- Ge<sub>2</sub>SeS in Pmc2<sub>1</sub>, fluorine at the sulfur position (F<sub>S</sub>): r2SCAN+rVV10 with HSE06 band edges zero-phonon line (ZPL) for electron capture at q = 0 0.93 eV, relaxation energy E<sub>rel</sub> (electron capture, initial charge 0) 0.19 eV, mean energy of the phonons coupled to electron capture by a center of charge 0 21 meV, Huang–Rhys factor S (lower bound, electron capture, q = 0) 9.1, classical barrier height E<sub>b</sub> for radiationless electron capture at defect charge 0 0.74 eV, photoluminescence peak energy for radiative recombination of a conduction-band electron with the defect in charge state 0 0.75 eV
- ScSbSe<sub>3</sub> in P2<sub>1</sub>/m, zirconium at the scandium position (Zr<sub>Sc</sub>): r2SCAN+rVV10 with HSE06 band edges ZPL for capture of a valence-band hole (initial charge state 0) 0.82 eV, Franck-Condon shift d<sub>FC</sub> for capture of a hole by a center of charge 0 0.12 eV, luminescence band maximum for radiative capture of a hole by the defect with charge 0 0.70 eV, FWHM at 300 K of the luminescence from hole capture by a centre of charge 0 0.19 eV